Simulation summary

Formula; System; Method; Remark; Thermochemical onset at 0 K [eV]
dissociative electron ionisation of an isolated Co(CO)2(NO)(OH2) molecule into Co(CO)2(NO)⁺, neutral H2O and 2 outgoing electrons; -; r²SCAN-D4//ωB97X-D3(BJ); not checked against measurements; 8.71
appearance of Cl⁺ from gaseous AlHCl under electron impact (co-products: AlH + 2 e⁻); -; PBE0-D3(BJ)//ωB97X-D3(BJ); not checked against measurements; 16.74
Si⁺ + OH + 2e⁻ product channel in the electron ionization of gas-phase Si(OH); -; PBE0-D3(BJ)//ωB97X-D3(BJ); not checked against measurements; 13.15
capture of a free electron by vapor-phase ZnH(NH2) with dissociation to ZnH⁻ + NH2; -; r²SCAN-D4//ωB97X-D3(BJ); not checked against measurements; 2.70
dissociative electron attachment to gas-phase C2H5Cl yielding Cl⁻ and C2H5; parent molecule: chloroethane; PBE0-D3(BJ)//ωB97X-D3(BJ); not checked against measurements; 0.02
dissociative electron ionisation of an isolated SiHFClBr molecule into SiHClBr⁺, atomic fluorine and 2 outgoing electrons; -; B2GP-PLYP-D3(BJ)//ωB97X-D3(BJ); not checked against measurements; 14.18
the gas-phase dissociative electron attachment e⁻ + GeMe2Br2 → GeMe2Br⁻ + Br; -; ωB97M-V//ωB97X-D3(BJ); not checked against measurements; 1.42
dissociative electron ionisation of an isolated ReO2F molecule into ReOF⁺, atomic oxygen and 2 outgoing electrons; -; B2GP-PLYP-D3(BJ)//ωB97X-D3(BJ); not checked against measurements; 16.37
dissociative electron attachment to gas-phase HSCH2CH2SH yielding H⁻ and HSCH2CH2S; parent molecule: 1,2-ethanedithiol; B2GP-PLYP-D3(BJ)//ωB97X-D3(BJ); not checked against measurements; 3.07
the gas-phase dissociative ionization e⁻ + nBuSH → CH3CH2CH2CHSH⁺ + H + 2 e⁻; parent molecule: 1-butanethiol; PBE0-D3(BJ)//ωB97X-D3(BJ); not checked against measurements; 10.54
dissociative electron attachment to gas-phase SeOF4 yielding O⁻ and SeF4; -; PBE0-D3(BJ)//ωB97X-D3(BJ); not checked against measurements; 0.42
dissociative electron ionisation of an isolated TaCl4(NH2) molecule into TaCl4⁺, neutral NH2 and 2 outgoing electrons; -; B2GP-PLYP-D3(BJ)//ωB97X-D3(BJ); not checked against measurements; 10.76